Computed values

compound & case & method & remark & energy of a triplet state above the singlet [eV] \\
\hline
unsupported w-AlN(0001) film (P6_3mc, 6 cation layers) & 2×2 cell, with 4 × (F⁻ added on the positive face and H⁺ added on the negative face) per 33 Å² cell & r2SCAN+rVV10 & not checked against measurements; unsure, as the film's gap is nearly or fully closed in r2SCAN+rVV10; rough & 1.8 \\
a free-standing (001) film of 6 cation layers cut from polar orthorhombic (Pca21) ZrO2 & polar axis c, with 1 HF taken up on each face per 27 Å² cell, faces named by its polarization as cut & r2SCAN+rVV10 & not checked against measurements; the film left that phase as it relaxed, and what it became depends on the search; rough & 4.6 \\
a free-standing (001) film of 6 cation layers cut from tetragonal (P42/nmc) HfO2 & indexed on a 3.6 × 3.6 × 5.2 Å cell, with 1 × (O added as a peroxide) on each face per 25 Å² cell & r2SCAN+rVV10 & not checked against measurements; only metastable; rough & 3.8 \\
freestanding (001) film of orthorhombic TiO$_{2}$ (brookite, space group Pbca) with a thickness of 6 cation layers & indexed on a 9.2 × 5.4 × 5.1 Å cell, with 2 × (O added as a peroxide) on each face per 50 Å² cell & r2SCAN+rVV10 & not checked against measurements; rough & 2.5 \\
unsupported w-ZnO(10-10) film (P6_3mc, 6 cation layers) & at -2% biaxial strain, bare & r2SCAN+rVV10 & not checked against measurements; rough & 3.0 \\
unsupported w-GaN(0001) film (P6_3mc, 4 cation layers) & 2×2 cell, with 1 × (N³⁻ added on the positive face and N³⁻ taken off on the negative face) per 35 Å² cell & r2SCAN+rVV10 & not checked against measurements; unsure, as the film's gap is nearly or fully closed in r2SCAN+rVV10; rough & 0.8 \\
vacuum-separated Hf$_{0.5}$Zr$_{0.5}$O$_{2}$ (010) slab containing 6 cation layers and constructed from the monoclinic structure (space group P21/c) & Hf and Zr in alternate planes, with 1 × (O added as a peroxide) on each face per 27 Å² cell & r2SCAN+rVV10 & not checked against measurements; rough & 4.5 \\